Simulation summary

Within PET-OMat-S (machine-learned potential), ordered Al$_{0.625}$Ga$_{0.375}$N (space group P-4) (ε$_{biax}$ = -3.6% in the (100) plane) is found to have an energy relative to the unstrained structure of 27.11 meV atom⁻¹ and a mean in-plane stress σ$_∥$ (positive = tensile) of -11.40 GPa.

Cu$_3$Ni$_5$ (space group I4/mmm) was studied in LDA, where its magnetic moment equals 0.25 μ_B/atom.